Calculated properties

With r2SCAN+rVV10, we obtain for the band of the Mo-Cl stretch of Cl bonded to Mo (mixed with the motion of the slab's own bonds; one mode per cell) at the reacting site after the step Si-H* + MoO2Cl2 → Si-MoO2Cl* + HCl on Si(110) with each topmost Si atom capped by a single H (supercell cross-section 1.3 nm²) (remark: not checked against measurements; this method's intensities are noisy on Si and Ge, and weak ones by twofold or more; the product may have lower forms) a surface-normal component of the infrared intensity per cell of 10 km/mol.
Calculations on the band of the bend of OH bonded to Si (the highest in wavenumber of 3 such; one mode per cell) at the reacting site after the step O-H* + Hf(OMe)4 → O-Hf(OMe)3* + MeOH on (101)-oriented alpha-cristobalite SiO2 with 4.9 Q3 Si-OH surface sites per nm² (supercell cross-section 1.6 nm²) with r2SCAN+rVV10 (remark: not checked against measurements; the product may have lower forms) yield a surface-normal component of the infrared intensity per cell of 0.3 km/mol.